DFT results

crystal; space group; system; functional; remark; result
tetragonal scandium niobium silicide (ScNb₂Si₂); P4/mbm, #127; neutral Si vacancy (VSi), 30-atom supercell; r2SCAN meta-GGA; -; electronic density of states near the Fermi level (within about 0.4 eV) 0.632 states/eV per atom
TaW4Ge2Si8; I4/mmm; -; SOGGA; -; electronic density of states near the Fermi level (within about 0.4 eV) 0.189 states/eV per atom
tetragonal vanadium selenide (V₅Se₄); I4/m, #87; -; r²SCAN+SOC; -; electronic density of states near the Fermi level (within about 0.4 eV) 0.712 states/eV per atom
monoclinic Sn₄S₅SeTe₂; Pm, #6; -; HSEsol; -; electronic density of states near the Fermi level (within about 0.4 eV) 0.149 states/eV per atom
W2As3; C2/m; Zn substituting for W (8-fold site), 1 in 12; BLYP; -; electronic density of states near the Fermi level (within about 0.4 eV) 0.416 states/eV per atom
cubic antiperovskite PdCu₃N; -; -; r2SCAN meta-GGA; -; electronic density of states near the Fermi level (within about 0.4 eV) 0.109 states/eV per atom
tetragonal intermetallic CuGa₅; I4/mcm, #140; -; DFT-LDA; doubtful; electronic density of states near the Fermi level (within about 0.4 eV) 0.319 states/eV per atom
tetragonal YNi₂GeP; I4mm, #107; neutral Ge vacancy (VGe), 25-atom supercell; v2-sregTM; -; electronic density of states near the Fermi level (within about 0.4 eV) 0.607 states/eV per atom
quadruple perovskite LaRu₄Cu₃O₁₂; -; S substitutional on O (SO), 1 in every 24 substituted; HSE06 hybrid DFT; doubtful: the cell isn't fully relaxed; electronic density of states near the Fermi level (within about 0.4 eV) 0.323 states/eV per atom
orthorhombic intermetallic Pd₄Au; Immm, #71; neutral antisite Pd on the Au sublattice (PdAu), 35-atom supercell; HISS; -; electronic density of states near the Fermi level (within about 0.4 eV) 1.037 states/eV per atom
marcasite-type RuN₂; -; C substitutional on N (CN), doped with 25% carbon; N12; -; electronic density of states near the Fermi level (within about 0.4 eV) 0.423 states/eV per atom
tetragonal manganese gallium germanide (MnGaGe); P4/nmm, #129; Ti substitutional on Mn (TiMn), 1 in every 8 substituted; DFT (PBEsol); -; "electronic density of states near the Fermi level (within about 0.4 eV) 0.539 states/eV per atom; spin polarisation near the Fermi level -10.49 %; total spin magnetic moment of the cell 14.09 μ_B; largest on-site spin moment 2.164 μ_B"
cubic intermetallic W₃Ru; Pm-3n, #223; Nb substitutional on W (NbW), 1 in every 24 substituted; MS0; -; electronic density of states near the Fermi level (within about 0.4 eV) 0.920 states/eV per atom
tetragonal intermetallic Mn₂FeAl; P4mm, #99; -; DFT (PBEsol); doubtful; "electronic density of states near the Fermi level (within about 0.4 eV) 0.929 states/eV per atom; spin polarisation near the Fermi level -0.95 %; largest on-site spin moment 1.583 μ_B"
tetragonal manganese cobalt germanide (MnCo₂Ge); P4/mmm, #123; Si substitutional on Ge (SiGe), doped with 25% silicon; r2SCAN meta-GGA; -; "electronic density of states near the Fermi level (within about 0.4 eV) 0.395 states/eV per atom; spin polarisation near the Fermi level 55.54 %; total spin magnetic moment of the cell 20 μ_B; largest on-site spin moment 3.223 μ_B"
FeIr6Ga5; C2/m; Ni substituting for Ir (next to 1 Fe and 7 Ga), 1 in 12; DFT (PBEsol); -; "electronic density of states near the Fermi level (within about 0.4 eV) 0.548 states/eV per atom; spin polarisation near the Fermi level -36.03 %; total spin magnetic moment of the cell 7.324 μ_B; largest on-site spin moment 3.088 μ_B"